Calculated properties

cubic Cs₂LiFeCl₆ in Fm3̄m / DD-RSH-CAM (remark: not the ground state) / calculated band gap 5.2 eV